* Ti-O bond breaking by HF2⁻(aq) in TiO2 modeled as a Ti(OH)F2-OTi(OH)3 cluster, extra explicit H2O: 3, etchant: 1 mol/L, path: alternative to lowest found, mechanism: metal binds incoming group first: r2SCAN-D4/SMD//B3LYP-D4 (remark: this method missed its lab check; the metal has fewer neighbors than in many solids, so may react far more easily than its film; the metal may hold too few waters; ωB97M-V's barriers on metals are below measured ones; forms with a further bridge, which can be much lower, were left out) Gibbs energy barrier at 25 °C (largest rise from the reactants or any minimum reached first) 57.6 kJ/mol
* Si-O bond-breaking step in wet etching of SiO2 (modeled by the Si(OSiH3)(OH)2-OSiH3 cluster) by liquid water, no further explicit waters, etchant at 1 mol/L, associative path: PBE0-D3(BJ)/SMD//B3LYP-D4 (remark: this method missed its lab check) Gibbs energy barrier at 25 °C (largest rise from the reactants or any minimum reached first) 140.1 kJ/mol, log10 of the Eyring rate per bond in s⁻¹ (25 °C, in pure water) -11.8
* attack of NH2O⁻ on SiF3-CH2SiH3 (a cluster representing SiC or SiCO) with Si–C cleavage in water, 3 added explicit waters, c(etchant) = 1 mol/L, along the associative path: PBE0-D3(BJ)/SMD//B3LYP-D4 (remark: this method missed its lab check) Gibbs energy barrier at 25 °C (largest rise from the reactants or any minimum reached first, even off the path) 136.1 kJ/mol, log10 of the Eyring rate per bond in s⁻¹ (25 °C, 1 mol/L of etchant) -11.0
* Si-O bond cleavage of Si(OH)2F-OH by aqueous HF together with HCl, with 3 extra water molecules treated explicitly, 1 mol L⁻¹ preassembled etchant, via an associative pathway: ωB97M-V/SMD//B3LYP-D4 (remark: this method missed its lab check) Gibbs energy barrier at 25 °C (largest rise from the reactants or any minimum reached first) 43.8 kJ/mol, log10 of the Eyring rate per bond in s⁻¹ (25 °C, 1 mol/L of preassociated etchant) 5.1
* W-O bond breaking by HF2⁻(aq) in WO3 modeled as a WO2(OH)-OWO2OH cluster, extra explicit H2O: 6, etchant: 1 mol/L, path: alternative to lowest found, mechanism: metal binds incoming group first: ωB97M-V/SMD//B3LYP-D4 (remark: this method missed its lab check; the metal has fewer neighbors than in many solids, so may react far more easily than its film; the metal may hold too few waters; ωB97M-V's barriers on metals are below measured ones; forms with a further bridge, which can be much lower, were left out) Gibbs energy barrier at 25 °C (largest rise from the reactants or any minimum reached first) 53.9 kJ/mol
* Si-O bond-breaking step in wet etching of SiO2 (modeled by the Si(OH)3-OSi(OH)2F cluster) by liquid water, pure water, 3 explicit water molecules added, via the associative pathway: PBE0-D3(BJ)/SMD//B3LYP-D4 (remark: this method missed its lab check) Gibbs energy barrier at 25 °C (largest rise from the reactants or any minimum reached first) 78.2 kJ/mol, log10 of the Eyring rate per bond in s⁻¹ (25 °C, in pure water) -0.9
* the aqueous cleavage of the Si-O bond of Si(OSiH3)(CH3)2-OSiH3 (a cluster model of a low-k organosilicate) by H3PO4 with H3O⁺, 3 further explicit waters, etchant at 1 mol/L, its parts already together, associative path: LC-ωPBE-D3(BJ)/SMD//B3LYP-D4 (remark: this method missed its lab check) Gibbs energy barrier at 25 °C (largest rise from the reactants or any minimum reached first) 79.5 kJ/mol, log10 of the Eyring rate per bond in s⁻¹ (25 °C, 1 mol/L of preassociated etchant) -1.1
* aqueous cleavage of the Si-O bond of Si(OH)3-OH by water (helped by acetic acid), extra explicit waters: 3, etchant: 1 M, mechanism: associative, path: alternative to the lowest found: LC-ωPBE-D3(BJ)/SMD//B3LYP-D4 (remark: this method missed its lab check) Gibbs energy barrier at 25 °C (largest rise from the reactants or any minimum reached first) 76.5 kJ/mol